Computed values

formula; space group; method; minimum waveguide pitch (two guides, λ = 633 nm) [nm]
orthorhombic ZnBeTe2; Pna21; MPB, on r²SCAN with the gap of HSE06; 601
BaLaNb2O3N3; P1; MPB, on r²SCAN with the gap of HSE06; 586
MgZnTe2; I-42d; MPB, on r²SCAN with the gap of HSE06; 665
monoclinic ZnMoO4; P2/c; MPB, on r²SCAN with the gap of HSE06; 716